| compound | space group | functional | remark | excess enthalpy over a mechanical mixture of C2/m Sr2RuCuZn6 and C2/m Ca2RuCuZn6 [meV/atom] |
|---|---|---|---|---|
| SrCaRuCuZn6 | Cm | PET-OMat-S (machine-learned potential) | doubtful: the cell and its end members may not have kept one structure | 2.067 |